DFT results

A (11-20)-oriented surface of GaInPAs [R3m, no. 160] (thickness t = 6.1 Å) was studied in GGA-PBEsol, where its surface energy equals 0.6 J m-2.
Al5GaPSb5 [Pm, no. 6] was studied in GGA-PBE, where its Sb–neighbour distance averaged over the 4 closest atoms equals 2.679 Å.